Compound & Space group & measured & Method & Bulk elastic modulus [GPa] \\
\hline
Al₃In₃Se₂S₄ & P1 & - & DFT-PBEsol & 34 \\
SrY₂S₄ & P2/m & - & DFT-HSE06 & 50 \\
Zr6RuGa2 & P-62m & - & DFT-r2SCAN & 115 \\
hcp Y & P63/mmc & bulk modulus 40 GPa (hcp, equation of state fit) & MACE-MPA-0 (machine-learned potential) & 43 \\